Computed values

hydroxylated α-cristobalite SiO2(101) with 4.9 single silanols per nm², reaction O-SbCl2* + Se(SiMe3)2 → O-SbCl(Se(SiMe3))* + SiMe3Cl (ligand swap with a co-reactant; following O-H* + SbCl3 → O-SbCl2* + HCl; the grafted Sb is bonded to one O of the surface), 1.63 nm² supercell by rev-vdW-DF2//r2SCAN+rVV10 (remark: not checked against measurements; a higher saddle may lie on the way) → activation barrier relative to the adsorbed state 1.11 eV, transition-state energy relative to the separated reactants 0.15 eV, Ea,rev (from adsorbed products) 0.92 eV, overall energy barrier including desorption (largest rise from any state to a later one) 1.11 eV